Relaxed structures from a DFT study of Ti on Ga's site in GaSb (F-43m)

They can include metastable forms and reference structures, such as a clean host or a free molecule. Learned potentials proposed many of the starting structures, and made any amorphous part.

A periodic cell (Ga127Sb128Ti, charge -1, net moment 2 μB), relaxed in DD-r2SCAN (6.5% exact exchange):
256
Lattice="-12.2437 12.2437 12.2437 12.2437 -12.2437 12.2437 12.2437 12.2437 -12.2437" pbc="T T T"
Sb 10.712 10.713 -10.712
Sb 10.712 7.65 -7.653
Ga 6.119 9.179 -6.122
Ga 12.24 9.181 -6.125
Ga 9.175 12.244 -6.128
Ga 6.123 15.309 -6.122
Sb 4.59 4.615 -4.567
Sb 13.771 7.65 -4.595
Sb 7.651 7.65 -4.592
Sb 4.591 10.713 -4.592
Sb 10.702 10.712 -4.602
Sb 7.651 13.775 -4.592
Sb 4.592 16.838 -4.592
Ga 12.239 6.118 -3.065
Ga 18.362 6.107 -3.075
Ga 3.059 9.186 -3.058
Ga 9.179 9.181 -3.063
Ga 15.3 9.179 -3.062
Ga 6.121 12.244 -3.06
Ga 12.228 12.241 -3.076
Ga 3.064 15.307 -3.063
Ga 6.119 6.137 -3.046
Ga 6.124 18.351 -3.045
Sb 16.834 7.629 -1.554
Sb 13.75 10.712 -1.554
Sb 16.835 1.531 -1.529
Sb 22.946 1.532 -1.519
Sb 1.527 4.594 -1.526
Sb 7.651 4.591 -1.532
Sb 13.771 4.587 -1.533
Sb 10.709 7.65 -1.533
Sb 4.59 7.663 -1.519
Sb 1.528 10.714 -1.529
Sb 7.652 10.714 -1.529
Sb 4.59 13.774 -1.529
Sb 1.534 16.838 -1.533
Sb 7.653 16.824 -1.519
Ga 3.061 0.002 -0.003
Ga 15.311 0 0.007
Ga 21.419 0 0.007
Ga -0.003 3.063 0.004
Ga 6.119 3.061 -0.003
Ga 12.24 3.058 -0.002
Ga 18.363 3.065 0.001
Ga 3.059 6.125 0.004
Ga 9.179 6.119 -0.002
Ga 15.3 6.12 -0.004
Ga -0.009 9.19 0.008
Ga 6.121 9.19 0.007
Ga 12.242 9.179 -0.004
Ga 3.057 12.246 0.001
Ga 9.186 12.242 0.001
Ga 6.122 15.298 0.007
Ga 3.064 18.369 -0.002
Ga 0.003 21.43 -0.002
Sb 4.594 -1.527 1.528
Sb 10.712 -1.53 1.53
Sb 16.838 -1.533 1.534
Sb 1.531 1.53 1.53
Sb 7.649 1.527 1.528
Sb 13.774 1.531 1.531
Sb 19.892 1.534 1.534
Sb -1.532 4.594 1.532
Sb 4.592 4.591 1.53
Sb 10.702 4.581 1.529
Sb 16.835 4.596 1.531
Sb 13.75 7.629 1.53
Sb 1.528 7.653 1.532
Sb 7.652 7.653 1.531
Sb 4.588 10.717 1.534
Sb 10.717 10.714 1.531
Sb 1.525 13.774 1.531
Sb 7.655 13.771 1.534
Sb 4.59 16.835 1.531
Sb -1.507 16.859 1.53
Sb 1.541 19.907 1.53
Ga 15.287 9.166 3.032
Ga 3.067 -3.054 3.061
Ga 9.175 -3.054 3.062
Ga 15.305 -3.065 3.063
Ga 0 0 3.061
Ga 6.121 0 3.061
Ga 12.243 0 3.061
Ga 18.365 0 3.061
Ga -3.062 3.065 3.063
Ga 3.067 3.054 3.062
Ga 9.175 3.054 3.061
Ga 15.305 3.065 3.059
Ga 0.015 6.107 3.064
Ga 6.122 6.122 3.061
Ga 12.228 6.107 3.058
Ga -3.045 9.166 3.091
Ga 3.057 9.183 3.063
Ga 9.186 9.183 3.059
Ga -0.012 12.244 3.061
Ga 6.121 12.244 3.061
Ga 3.057 15.304 3.059
Ga 0.015 18.381 3.058
Ga -3.062 21.423 3.059
Sb 4.592 -4.591 4.592
Sb 10.702 -4.58 4.593
Sb 1.531 -1.53 4.592
Sb 7.649 -1.527 4.595
Sb 13.774 -1.531 4.591
Sb 19.892 -1.533 4.589
Sb -1.531 1.531 4.591
Sb 4.594 1.527 4.595
Sb 10.712 1.53 4.592
Sb 16.838 1.534 4.589
Sb -4.592 4.596 4.592
Sb 1.541 4.581 4.593
Sb 7.651 4.591 4.592
Sb 13.775 4.594 4.591
Sb -1.507 7.629 4.593
Sb 4.59 7.653 4.591
Sb 10.715 7.654 4.591
Sb -4.545 10.666 4.639
Sb 1.525 10.714 4.591
Sb 7.655 10.717 4.589
Sb -1.542 13.773 4.59
Sb 4.588 13.771 4.589
Sb 1.528 16.834 4.591
Ga 9.179 -6.119 6.124
Ga 15.3 -6.12 6.126
Ga 6.12 -3.06 6.126
Ga 12.24 -3.057 6.124
Ga 3.061 -0.002 6.126
Ga 9.182 0.002 6.126
Ga 15.311 0 6.115
Ga 0.003 3.058 6.124
Ga 6.123 3.061 6.126
Ga 12.246 3.063 6.119
Ga -3.057 6.12 6.126
Ga 3.064 6.119 6.124
Ga 9.184 6.125 6.119
Ga 15.312 6.13 6.115
Ga -6.093 9.166 6.139
Ga 0.001 9.179 6.126
Ga 6.122 9.19 6.115
Ga 12.252 9.191 6.115
Ga -3.045 12.214 6.139
Ga 3.057 12.242 6.122
Ga 9.186 12.246 6.122
Ga -0.009 15.297 6.115
Ga 6.121 15.298 6.115
Ga -3.069 18.357 6.115
Ga 3.058 18.363 6.119
Sb 13.785 1.532 7.642
Sb 10.716 4.595 7.649
Sb 7.653 7.663 7.642
Sb 13.777 7.656 7.649
Sb -4.593 13.773 7.641
Sb -1.534 16.832 7.649
Sb 4.59 16.824 7.642
Sb 10.709 -7.649 7.656
Sb 7.651 -4.59 7.655
Sb 13.771 -4.587 7.656
Sb 4.591 -1.53 7.657
Sb 10.712 -1.53 7.655
Sb 1.531 1.53 7.655
Sb 7.652 1.53 7.657
Sb -1.528 4.588 7.656
Sb 4.592 4.591 7.655
Sb -4.591 7.629 7.676
Sb 1.534 7.65 7.656
Sb -1.507 10.712 7.676
Sb 4.59 10.714 7.652
Sb 10.715 10.714 7.652
Sb 1.528 13.774 7.652
Sb 7.652 13.774 7.652
Ga 9.179 -9.181 9.186
Ga 15.3 -9.178 9.185
Ga 12.239 -6.117 9.188
Ga 9.175 -3.053 9.192
Ga 6.122 0 9.194
Ga 12.258 0.003 9.168
Ga -3.059 3.058 9.186
Ga 3.068 3.054 9.192
Ga 9.187 3.065 9.182
Ga 0.004 6.118 9.188
Ga 6.124 6.137 9.168
Ga 12.248 6.126 9.179
Ga -9.176 9.191 9.175
Ga -3.057 9.179 9.185
Ga 3.064 9.181 9.186
Ga 9.184 9.186 9.18
Ga -6.122 12.244 9.172
Ga 0.015 12.241 9.198
Ga 6.121 12.244 9.183
Ga 12.228 12.247 9.198
Ga -3.069 15.297 9.175
Ga 3.058 15.301 9.18
Sb 7.651 -7.65 10.715
Sb 10.709 -4.588 10.717
Sb 7.651 -1.529 10.725
Sb -1.529 1.53 10.715
Sb 4.592 1.529 10.725
Sb 10.737 1.532 10.69
Sb 1.534 4.588 10.717
Sb 7.653 4.615 10.69
Sb -1.528 7.65 10.718
Sb -7.652 7.654 10.711
Sb 4.592 7.65 10.715
Sb 10.716 7.657 10.711
Sb -10.713 10.714 10.711
Sb -4.592 10.714 10.709
Sb 1.541 10.712 10.725
Sb 7.651 10.713 10.714
Sb -7.652 13.774 10.709
Sb -1.532 13.774 10.711
Ga 6.092 -3.077 12.228
Ga 3.044 -0.029 12.227
Ga 9.199 0.03 12.227
Ga 6.151 3.078 12.227
Ga 12.245 3.065 12.24
Ga -3.059 6.119 12.247
Ga 9.187 6.124 12.24
Ga -6.12 9.184 12.24
Ga 0.003 9.181 12.247
Ga 6.123 9.179 12.245
Ga -3.062 12.242 12.24
Ga 9.175 -6.113 12.252
Ga 0.008 3.054 12.252
Ga 3.068 6.114 12.252
Sb 4.544 -1.577 13.728
Sb 7.699 1.578 13.727
Sb 7.65 -4.58 13.776
Sb 10.701 -1.529 13.776
Sb 1.542 1.529 13.776
Sb -1.529 4.591 13.775
Sb 4.592 4.58 13.776
Sb 7.652 7.648 13.775
Sb -4.592 7.653 13.774
Sb 1.531 7.65 13.775
Ga 6.121 -6.11 15.305
Ga 0.011 0 15.305
Ti 6.121 0 15.305
Ga -3.057 3.061 15.307
Ga 3.044 3.078 15.334
Ga 9.199 3.078 15.275
Ga -6.122 6.122 15.305
Ga -0.015 6.137 15.308
Ga 6.122 6.111 15.305
Sb 4.592 -4.58 16.834
Sb 1.542 -1.529 16.834
Sb -1.526 1.53 16.835
Sb -4.591 4.591 16.835
Sb 1.506 4.615 16.837
Sb 7.65 4.58 16.834
Sb 4.591 7.648 16.835
Sb 4.544 1.578 16.882
Ga 3.044 0.03 18.382
Ga -0.002 3.065 18.37
Ga 6.092 3.078 18.383
Sb 4.592 -1.529 19.885
Sb 1.506 1.532 19.92

A periodic cell (Ga127Sb128Ti, net moment 1 μB), relaxed in r2SCAN:
256
Lattice="-12.2643 12.2643 12.2643 12.2643 -12.2643 12.2643 12.2643 12.2643 -12.2643" pbc="T T T"
Sb 10.731 10.732 -10.73
Ga 9.199 9.197 -9.198
Sb 10.731 7.665 -7.665
Ga 15.332 6.134 -6.131
Ga 12.263 9.199 -6.132
Ga 9.193 12.266 -6.137
Ga 6.132 15.333 -6.134
Sb 4.596 4.604 -4.594
Sb 10.731 4.598 -4.6
Sb 16.863 4.598 -4.6
Sb 7.664 7.664 -4.601
Sb 13.796 7.665 -4.6
Sb 4.6 10.731 -4.601
Sb 10.722 10.731 -4.606
Sb 7.663 13.799 -4.601
Sb 4.599 16.865 -4.601
Ga 15.332 3.067 -3.064
Ga 21.459 3.067 -3.064
Ga 6.133 6.134 -3.064
Ga 12.262 6.131 -3.067
Ga 3.069 9.197 -3.068
Ga 9.194 9.198 -3.068
Ga 6.132 12.265 -3.067
Ga 12.249 12.268 -3.077
Ga 3.069 15.331 -3.067
Ga 6.13 18.395 -3.063
Sb 10.731 1.533 -1.534
Sb 16.864 1.533 -1.531
Sb 22.987 1.534 -1.526
Sb 1.532 4.599 -1.533
Sb 7.664 4.596 -1.535
Sb 13.796 4.598 -1.534
Sb 4.6 7.665 -1.533
Sb 10.725 7.662 -1.536
Sb 16.859 7.66 -1.539
Sb 1.537 10.73 -1.535
Sb 7.663 10.731 -1.534
Sb 13.773 10.729 -1.55
Sb 4.6 13.798 -1.534
Sb 10.726 13.799 -1.535
Sb 1.538 16.866 -1.535
Ga 3.064 0 -0.001
Ga 9.199 0 -0.001
Ga 15.334 0.001 0.005
Ga 21.458 0 0.005
Ga -0.001 3.066 0
Ga 6.131 3.064 -0.002
Ga 12.263 3.065 0
Ga 18.395 3.068 0.001
Ga 3.068 6.13 -0.001
Ga 9.195 6.13 -0.001
Ga 15.326 6.132 0.001
Ga 0.005 9.196 -0.002
Ga 6.132 9.198 0
Ga 12.254 9.196 -0.002
Ga 3.068 12.264 -0.001
Ga 9.195 12.265 -0.001
Ga 0.009 15.332 -0.001
Ga 6.131 15.33 0.001
Ga 3.068 18.399 0
Ga 0 21.463 0.001
Sb 4.6 -1.53 1.532
Sb 10.731 -1.533 1.533
Sb 16.865 -1.534 1.536
Sb 1.532 1.533 1.533
Sb 7.663 1.53 1.532
Sb 13.797 1.533 1.534
Sb 19.927 1.535 1.535
Sb -1.533 4.6 1.533
Sb 4.6 4.597 1.533
Sb 10.723 4.591 1.532
Sb 16.862 4.601 1.534
Sb 13.772 7.648 1.53
Sb 1.537 7.663 1.532
Sb 7.664 7.664 1.533
Sb -1.525 10.729 1.531
Sb 4.6 10.731 1.533
Sb 10.727 10.731 1.533
Sb 1.536 13.797 1.533
Sb 7.664 13.798 1.533
Sb -1.51 16.88 1.531
Sb 4.599 16.865 1.534
Sb 1.54 19.937 1.533
Ga 3.07 -3.061 3.067
Ga 9.193 -3.061 3.066
Ga 15.329 -3.067 3.066
Ga -0.001 0.001 3.067
Ga 6.131 0 3.067
Ga 12.264 0 3.066
Ga 18.396 0.001 3.066
Ga -3.066 3.068 3.066
Ga 3.07 3.061 3.066
Ga 9.193 3.061 3.067
Ga 15.329 3.067 3.066
Ga 0.014 6.121 3.063
Ga 6.132 6.13 3.066
Ga 12.249 6.12 3.069
Ga -3.036 9.178 3.073
Ga 3.068 9.197 3.066
Ga 9.196 9.197 3.066
Ga 15.299 9.178 3.058
Ga 0.003 12.264 3.066
Ga 6.132 12.264 3.066
Ga 12.26 12.264 3.066
Ga 3.067 15.331 3.066
Ga -3.036 15.35 3.059
Ga 0.013 18.408 3.069
Sb 4.599 -4.597 4.6
Sb 10.723 -4.592 4.601
Sb 16.862 -4.601 4.598
Sb 1.532 -1.532 4.6
Sb 7.663 -1.53 4.601
Sb 13.797 -1.533 4.599
Sb 19.927 -1.534 4.597
Sb -1.534 1.534 4.599
Sb 4.6 1.531 4.601
Sb 10.731 1.533 4.6
Sb 16.865 1.535 4.597
Sb -4.599 4.601 4.598
Sb 1.541 4.592 4.601
Sb 7.664 4.597 4.6
Sb 13.796 4.6 4.599
Sb -1.51 7.648 4.602
Sb 4.6 7.664 4.599
Sb 10.726 7.663 4.6
Sb -4.548 10.702 4.627
Sb 1.537 10.731 4.599
Sb 7.664 10.731 4.599
Sb 13.788 10.729 4.601
Sb -1.525 13.799 4.601
Sb 4.599 13.797 4.599
Sb 10.727 13.797 4.599
Sb 1.537 16.865 4.601
Ga 9.195 -6.13 6.133
Ga 15.327 -6.132 6.13
Ga 6.131 -3.064 6.134
Ga 12.264 -3.066 6.132
Ga 18.396 -3.067 6.131
Ga 3.064 0 6.134
Ga 9.199 0 6.134
Ga 15.335 0 6.128
Ga 0 3.066 6.133
Ga 6.132 3.065 6.134
Ga 12.264 3.066 6.132
Ga -3.064 6.132 6.13
Ga 3.069 6.13 6.133
Ga 9.195 6.13 6.133
Ga 15.331 6.135 6.131
Ga -6.133 9.19 6.14
Ga 0.008 9.196 6.134
Ga 6.131 9.198 6.132
Ga 12.259 9.196 6.134
Ga 3.067 12.264 6.133
Ga 9.196 12.264 6.133
Ga -6.133 15.338 6.14
Ga 0.004 15.332 6.134
Ga 6.132 15.33 6.132
Ga -3.068 18.394 6.131
Ga -3.037 12.256 6.152
Sb 10.726 -7.663 7.668
Sb 7.664 -4.597 7.667
Sb 13.797 -4.599 7.666
Sb 4.597 -1.532 7.667
Sb 10.732 -1.533 7.666
Sb 1.531 1.534 7.666
Sb 7.666 1.532 7.667
Sb 13.805 1.534 7.658
Sb -1.533 4.599 7.666
Sb 4.599 4.597 7.667
Sb 10.731 4.6 7.665
Sb -4.597 7.66 7.671
Sb 1.538 7.663 7.668
Sb 7.664 7.666 7.665
Sb 13.796 7.666 7.665
Sb -1.51 10.728 7.682
Sb 4.6 10.731 7.666
Sb 10.726 10.73 7.667
Sb -4.597 13.792 7.661
Sb 1.537 13.798 7.667
Sb 7.663 13.797 7.666
Ga 15.327 -9.2 9.198
Ga 6.133 -6.134 9.196
Ga 12.263 -6.132 9.199
Ga 3.062 -3.064 9.198
Ga 9.197 -3.065 9.201
Ga 6.131 0 9.201
Ga 12.278 -0.003 9.187
Ga -3.07 3.068 9.197
Ga 3.066 3.065 9.201
Ga 9.201 3.064 9.199
Ga 0 6.132 9.199
Ga 6.13 6.134 9.197
Ga 12.265 6.133 9.198
Ga -9.198 9.2 9.196
Ga -3.064 9.2 9.199
Ga 3.069 9.198 9.2
Ga 9.195 9.198 9.2
Ga -6.133 12.264 9.196
Ga 0.013 12.266 9.21
Ga 6.132 12.264 9.2
Ga 12.25 12.262 9.21
Ga -3.068 15.328 9.195
Sb 7.664 -7.664 10.733
Sb 10.731 -4.599 10.732
Sb 7.667 -1.529 10.735
Sb 4.596 1.529 10.735
Sb 10.755 1.535 10.715
Sb -4.601 4.599 10.733
Sb 1.532 4.599 10.733
Sb 7.668 4.604 10.727
Sb -7.665 7.668 10.731
Sb -1.533 7.665 10.732
Sb 4.6 7.664 10.734
Sb 10.731 7.666 10.731
Sb -10.733 10.731 10.731
Sb -4.599 10.732 10.73
Sb 1.54 10.73 10.739
Sb 7.663 10.731 10.734
Sb -7.667 13.796 10.73
Ga 3.035 -0.007 12.244
Ga 9.228 0.007 12.244
Ga 9.197 -6.13 12.266
Ga 6.131 -3.075 12.256
Ga -0.006 3.068 12.263
Ga 6.132 3.074 12.256
Ga -3.069 6.134 12.264
Ga 3.067 6.13 12.266
Ga 9.201 6.132 12.267
Ga -6.133 9.2 12.263
Ga 0 9.198 12.265
Ga 6.133 9.197 12.266
Sb 7.667 -4.596 13.801
Sb 4.546 -1.562 13.769
Sb 1.524 1.535 13.795
Sb 7.716 1.561 13.769
Sb -1.538 4.602 13.797
Sb 4.596 4.596 13.802
Sb -4.601 7.668 13.798
Sb 1.532 7.665 13.798
Sb 7.666 7.664 13.799
Ga 6.131 -6.13 15.33
Ti 6.131 -0.001 15.33
Ga -3.069 3.067 15.331
Ga 3.035 3.086 15.338
Ga -6.133 6.134 15.331
Ga -0.015 6.144 15.328
Ga 6.132 6.13 15.331
Sb 4.596 -4.596 16.859
Sb 4.547 1.561 16.891
Sb -4.601 4.6 16.864
Sb 1.509 4.616 16.866
Sb 7.667 4.595 16.859
Ga 3.035 0.007 18.416
Ga -0.009 3.068 18.398
Sb 4.596 -1.529 19.926
Sb 1.509 1.535 19.946

A periodic cell (Ga127Sb128Ti, charge -1, net moment 2 μB), relaxed in r2SCAN:
256
Lattice="-12.2643 12.2643 12.2643 12.2643 -12.2643 12.2643 12.2643 12.2643 -12.2643" pbc="T T T"
Sb 10.73 10.731 -10.73
Sb 10.73 7.663 -7.665
Ga 6.13 9.195 -6.132
Ga 12.261 9.197 -6.135
Ga 9.191 12.264 -6.138
Ga 6.134 15.335 -6.132
Sb 4.598 4.622 -4.576
Sb 7.664 7.663 -4.599
Sb 13.795 7.663 -4.602
Sb 4.599 10.731 -4.599
Sb 10.72 10.73 -4.609
Sb 7.664 13.798 -4.599
Sb 4.599 16.866 -4.599
Ga 6.129 6.147 -3.051
Ga 12.26 6.128 -3.07
Ga 18.393 6.118 -3.08
Ga 3.064 9.202 -3.063
Ga 9.195 9.197 -3.068
Ga 15.326 9.195 -3.067
Ga 6.132 12.265 -3.066
Ga 12.25 12.262 -3.08
Ga 3.069 15.333 -3.068
Ga 6.135 18.382 -3.051
Sb 16.863 7.643 -1.555
Sb 13.775 10.731 -1.555
Sb 10.73 1.533 -1.535
Sb 16.864 1.534 -1.532
Sb 22.985 1.534 -1.522
Sb 1.53 4.602 -1.529
Sb 7.664 4.599 -1.535
Sb 13.794 4.596 -1.535
Sb 4.597 7.676 -1.522
Sb 10.727 7.663 -1.535
Sb 1.53 10.732 -1.532
Sb 7.665 10.732 -1.532
Sb 4.598 13.797 -1.532
Sb 1.536 16.866 -1.535
Sb 7.666 16.853 -1.522
Ga 3.066 0.002 -0.004
Ga 15.337 0 0.007
Ga 21.456 0.001 0.007
Ga -0.003 3.068 0.004
Ga 6.13 3.066 -0.003
Ga 12.261 3.063 -0.001
Ga 18.394 3.07 0.001
Ga 3.064 6.135 0.004
Ga 9.195 6.13 -0.002
Ga 15.326 6.131 -0.003
Ga -0.008 9.206 0.008
Ga 6.131 9.205 0.007
Ga 12.263 9.195 -0.003
Ga 3.062 12.266 0.001
Ga 9.202 12.263 0.001
Ga 6.132 15.324 0.007
Ga 3.069 18.399 -0.002
Ga 0.002 21.466 -0.001
Sb 4.602 -1.53 1.53
Sb 10.73 -1.532 1.533
Sb 16.866 -1.536 1.537
Sb 1.533 1.533 1.533
Sb 7.662 1.53 1.53
Sb 13.798 1.534 1.534
Sb 19.926 1.536 1.537
Sb -1.534 4.602 1.534
Sb 4.599 4.599 1.533
Sb 10.72 4.589 1.532
Sb 16.863 4.604 1.534
Sb 13.775 7.643 1.533
Sb 1.53 7.666 1.534
Sb 7.665 7.666 1.534
Sb 4.596 10.735 1.537
Sb 10.736 10.732 1.534
Sb 1.528 13.797 1.534
Sb 7.668 13.794 1.537
Sb -1.511 16.886 1.533
Sb 4.598 16.863 1.534
Sb 1.543 19.94 1.532
Ga 15.315 9.184 3.038
Ga 3.072 -3.059 3.066
Ga 9.191 -3.059 3.067
Ga 15.331 -3.07 3.068
Ga 0 0 3.067
Ga 6.132 0 3.066
Ga 12.264 0 3.067
Ga 18.396 0 3.067
Ga -3.067 3.07 3.068
Ga 3.072 3.06 3.067
Ga 9.191 3.06 3.066
Ga 15.33 3.07 3.065
Ga 0.014 6.118 3.07
Ga 6.132 6.132 3.067
Ga 12.25 6.118 3.064
Ga -3.052 9.183 3.095
Ga 3.062 9.199 3.068
Ga 9.202 9.199 3.065
Ga -0.011 12.265 3.067
Ga 6.132 12.265 3.067
Ga 3.062 15.33 3.065
Ga 0.014 18.411 3.064
Ga -3.067 21.459 3.065
Sb 4.599 -4.598 4.6
Sb 10.721 -4.588 4.601
Sb 1.533 -1.532 4.6
Sb 7.662 -1.53 4.602
Sb 13.798 -1.533 4.599
Sb 19.926 -1.536 4.596
Sb -1.534 1.534 4.599
Sb 4.602 1.53 4.602
Sb 10.73 1.533 4.6
Sb 16.866 1.536 4.596
Sb -4.6 4.604 4.599
Sb 1.543 4.589 4.601
Sb 7.664 4.599 4.6
Sb 13.798 4.602 4.599
Sb -1.511 7.643 4.6
Sb 4.598 7.666 4.599
Sb 10.733 7.666 4.599
Sb -4.559 10.691 4.64
Sb 1.528 10.732 4.599
Sb 7.668 10.735 4.596
Sb -1.544 13.796 4.598
Sb 4.596 13.794 4.596
Sb -4.601 16.853 4.598
Sb 1.53 16.863 4.599
Ga 9.195 -6.129 6.135
Ga 15.326 -6.131 6.136
Ga 6.13 -3.065 6.137
Ga 12.261 -3.063 6.135
Ga 3.066 -0.002 6.136
Ga 9.197 0.002 6.136
Ga 15.337 0.001 6.126
Ga 0.002 3.063 6.135
Ga 6.134 3.066 6.137
Ga 12.267 3.068 6.129
Ga -3.063 6.131 6.136
Ga 3.069 6.13 6.135
Ga 9.2 6.135 6.129
Ga 15.337 6.14 6.125
Ga -6.104 9.183 6.148
Ga 0.001 9.195 6.136
Ga 6.132 9.205 6.126
Ga 12.272 9.206 6.125
Ga -3.052 12.236 6.147
Ga 3.062 12.263 6.132
Ga 9.202 12.266 6.132
Ga -0.008 15.323 6.125
Ga 6.131 15.324 6.126
Ga -3.074 18.389 6.125
Ga 3.064 18.394 6.129
Sb 10.727 -7.662 7.668
Sb 7.664 -4.598 7.668
Sb 13.794 -4.595 7.668
Sb 4.599 -1.532 7.67
Sb 10.73 -1.532 7.668
Sb 1.533 1.533 7.668
Sb 7.664 1.533 7.67
Sb 13.807 1.534 7.655
Sb -1.531 4.596 7.668
Sb 4.599 4.599 7.668
Sb 10.733 4.602 7.662
Sb -4.599 7.643 7.688
Sb 1.536 7.663 7.668
Sb 7.666 7.676 7.655
Sb 13.8 7.669 7.662
Sb -1.511 10.731 7.688
Sb 4.598 10.732 7.665
Sb 10.733 10.732 7.665
Sb -4.601 13.796 7.655
Sb 1.53 13.797 7.665
Sb 7.665 13.797 7.665
Sb -1.537 16.86 7.662
Sb 4.597 16.853 7.655
Ga 9.195 -9.196 9.201
Ga 15.326 -9.194 9.2
Ga 12.26 -6.128 9.203
Ga 9.191 -3.059 9.207
Ga 6.132 0 9.21
Ga 12.278 0.003 9.184
Ga -3.065 3.063 9.201
Ga 3.073 3.059 9.207
Ga 9.202 3.07 9.198
Ga 0.004 6.128 9.203
Ga 6.135 6.147 9.184
Ga 12.268 6.136 9.195
Ga -9.191 9.206 9.191
Ga -3.063 9.195 9.2
Ga 3.069 9.197 9.201
Ga 9.2 9.202 9.196
Ga -6.133 12.265 9.188
Ga 0.014 12.262 9.213
Ga 6.132 12.265 9.199
Ga 12.25 12.268 9.213
Ga -3.074 15.323 9.191
Ga 3.064 15.328 9.196
Sb 7.664 -7.663 10.732
Sb 10.728 -4.596 10.735
Sb 7.664 -1.532 10.743
Sb -1.531 1.533 10.732
Sb 4.6 1.532 10.743
Sb 10.753 1.534 10.709
Sb 1.536 4.596 10.735
Sb 7.665 4.621 10.71
Sb -7.665 7.666 10.729
Sb -1.531 7.663 10.735
Sb 4.599 7.663 10.732
Sb 10.733 7.669 10.729
Sb -10.731 10.732 10.729
Sb -4.6 10.732 10.727
Sb 1.543 10.73 10.742
Sb 7.664 10.731 10.732
Sb -7.665 13.797 10.727
Ga 6.103 -3.081 12.25
Ga 3.051 -0.028 12.25
Ga 9.213 0.029 12.25
Ga 6.16 3.081 12.25
Ga 9.191 -6.124 12.272
Ga 0.008 3.059 12.272
Ga 12.265 3.07 12.261
Ga -3.065 6.13 12.268
Ga 3.073 6.124 12.272
Ga 9.202 6.133 12.261
Ga -6.131 9.199 12.261
Ga 0.002 9.197 12.268
Ga 6.134 9.195 12.265
Ga -3.067 12.263 12.261
Sb 7.664 -4.588 13.799
Sb 4.558 -1.573 13.758
Sb 10.72 -1.532 13.799
Sb 1.544 1.532 13.799
Sb 7.705 1.573 13.757
Sb -1.531 4.599 13.798
Sb 4.6 4.588 13.799
Sb -4.6 7.666 13.797
Sb 1.533 7.663 13.798
Sb 7.664 7.661 13.798
Ga 6.132 -6.121 15.331
Ga 0.011 0 15.331
Ti 6.132 0 15.331
Ga -3.063 3.066 15.333
Ga 9.213 3.081 15.302
Ga -6.133 6.132 15.331
Ga -0.015 6.147 15.334
Ga 6.132 6.121 15.331
Ga 3.051 3.081 15.359
Sb 4.6 -4.588 16.863
Sb 1.544 -1.532 16.863
Sb -1.529 1.533 16.864
Sb 4.558 1.574 16.904
Sb -4.599 4.599 16.863
Sb 1.51 4.622 16.865
Sb 4.599 7.661 16.863
Ga 3.051 0.029 18.412
Ga -0.001 3.07 18.401
Ga 6.103 3.081 18.412
Sb 4.6 -1.532 19.919
Sb 1.511 1.534 19.952
